Computed values

hybrid DFT (HSE06) predicts that thortveitite-type In2Si2O7 (wavelength: 589) has a real part of the complex refractive index at 589 nm from HSE06 bands of 1.74 and a double refraction at 589 nm calculated from HSE06 hybrid-functional bands of 0.063.
hybrid DFT (HSE06) gives BaCa2(AsO4)2 (space group R-3) (wavelength: 589) a real part of the complex refractive index at 589 nm from HSE06 bands of 1.77 and a double refraction at 589 nm calculated from HSE06 hybrid-functional bands of 0.002.